{"compound": "Si-Si scission by OH⁻(aq) (Si model cluster: Si(OH)3-Si(SiH3)3)", "system": "with 3 extra explicit water molecules and 1 M etchant, via an associative route", "method": "B3LYP-D4/C-PCM", "remark": "this method missed its lab check", "Gibbs free energy at 25 °C of the upper point relative to the lower point (points taken from the ωB97M-V barrier) [kJ mol⁻¹]": 66.8}
{"compound": "ordered Hf0.5Zr0.5O2", "space_group": "P-1, #2", "system": "indium substituting for hafnium, atomically ordered alloy", "method": "DFT-r2SCAN", "remark": "this charge state isn't settled", "net atomic charge of In from Bader analysis, defect charge state +3 [e]": 2.04}
{"compound": "the reaction Ir(CH2CHCH2)(CO)3* + O* → Ir(CH2CHCH2)(CO)2* + CO2* on Ir(211)", "method": "harmonic transition-state theory on RPBE//rev-vdW-DF2", "base-10 logarithm of the per-site forward rate constant in s⁻¹ at 200 °C and unit coverages": -0.3, "base-10 logarithm of the per-site forward rate constant in s⁻¹ at 300 °C and unit coverages": 1.9, "base-10 logarithm of the per-site forward rate constant in s⁻¹ at 400 °C and unit coverages": 3.4, "log10(k_rev/s⁻¹) at 300 °C, per site at unit coverages": -11.6}
{"compound": "Si2V", "space_group": "P6222, #180", "system": "anti-site disordering, long-range order 0.50, with 1 for full order and 0 for random, initialized ferromagnetically, frozen ions, averaged over directions, 1/ρ = 1/ρ↑ + 1/ρ↓", "method": "PBEsol + Kubo-Greenwood", "remark": "not checked against measurements; spin mixing could raise it; the host has few or slow carriers, so it may be off severalfold; the lattice partly rebuilt itself on relaxing; a cell changed shape, which a film might not allow", "electrical resistivity in the T → 0 limit [μΩ·cm]": 196}
{"compound": "reaction Rh(Me-amd)(CO)2* → Rh(CO)2* + Me-amd* on Rh(111) precovered with 7.6 CO per nm²", "system": "1.57 nm² cell, Me-amd: N,N'-dimethylacetamidinate", "method": "rev-vdW-DF2", "Rh-N bond length in the transition state (breaking bond) [Å]": 3.33, "abs(ν_imag) at the TS, rigid slab [cm⁻¹]": 44, "q_Bader(ads) at the TS [e]": -0.05, "zero-point energy contribution to the forward activation barrier [eV]": -0.05}
{"compound": "Mo", "space_group": "Im-3m, #229", "system": "complex of an interstitial C atom and a substitutional S_Mo defect, supercell with 108 lattice sites", "method": "DFT-r2SCAN", "remark": "not checked against measurements; the interaction reaches far, so further shells and periodic images may matter; only an order of magnitude, with no vibrational entropy", "equilibrium log₁₀[c_pair/(c_1 c_2)] in dilute solution at 100 °C (c_1 and c_2 for unpaired atoms, all concentrations per host atom)": 12.2, "equilibrium log₁₀[c_pair/(c_1 c_2)] in dilute solution at 400 °C (c_1 and c_2 for unpaired atoms, all concentrations per host atom)": 6.6}
{"compound": "single W adatom on Ru(0001) with 0.25 ML Ti substituted into the top layer", "method": "DFT-PBEsol", "remark": "the same calculation in r2SCAN+rVV10 missed its lab check on metal adatoms; the added element's arrangement is assumed", "E_b of the adatom relative to the free atom (negative = bound) [eV]": -8.171}
{"compound": "Sb2Te3", "system": "tellurium recoil atom, tetradymite structure, PKA bonded to 3 Sb, 140-atom supercell at 0 K, r2SCAN+rVV10 lattice constants, recoil direction [-0.48 1 -0.52 -0.01], 46° off the nearest bond direction, impact parameter 0.2 Å to the Te atom 4.3 Å ahead", "method": "r2SCAN molecular dynamics", "remark": "not checked against measurements", "E_stored (relaxed defects, E_PKA = 14.3 eV) [eV]": 3.42}
{"compound": "ordered Sc0.125Al0.875N", "space_group": "Cm, #8", "system": "gold at an interstitial site, atomically ordered alloy", "method": "r2SCAN with HSE06 band edges", "remark": "a lower state may be missing; a charge may not be stable; the carriers may be the host's own; a further charge may be stable", "highest stable charge state [e]": 3}
{"compound": "oxygen vacancy with incorporated fluorine near the interface between amorphous ZrO2 and the amorphous Al2O3 beneath it", "system": "a-Al2O3 side of interface 1, d = 0.1 Å", "method": "TASK", "remark": "one site in one model; shallow levels aren't counted", "thermodynamically stable charge state with E_F at the valence band maximum of amorphous ZrO2 [e]": 1, "stable charge state with the Fermi level at the conduction band minimum of a-ZrO2 [e]": 0.00}
{"compound": "HfO2 (Pca2₁) doped with Ti at 12.5% of the cation sublattice", "system": "epitaxially strained to the (001) plane of the polar phase at -2% biaxial strain, in its own lowest-energy orientation, single Hf28Ti4O64 SQS", "method": "DFT (LDA)", "remark": "not checked against measurements", "smallest pseudocubic lattice constant [Å]": 4.838, "intermediate-length cell edge in the pseudocubic setting [Å]": 5.053, "long-axis lattice parameter of the pseudocubic cell [Å]": 5.172}
{"compound": "4H-CSi", "system": "aluminum substituting for silicon adjacent to boron substituting for carbon, 4H polytype, charge +1, spin 1/2, on the hexagonal site of Si and the quasi-cubic site of C, about Cs symmetry, nucleus: B with 3 Si at 1.93 to 1.96 Å and 1 Al at 2.38 Å, part of the defect and with the most spin", "method": "DFT-HSE06", "remark": "this charge is never the stable one; probably depends on the cell's size; in a test radical the isotropic part was over 25% off the all-electron value", "smallest-magnitude ¹¹B A-tensor principal component [MHz]": -7.02, "intermediate-magnitude principal value of A(¹¹B) [MHz]": -11.9, "largest-magnitude principal value of the ¹¹B hyperfine tensor [MHz]": 31.9, "core-polarization correction to the ¹¹B Fermi-contact hyperfine coupling [MHz]": -18.6}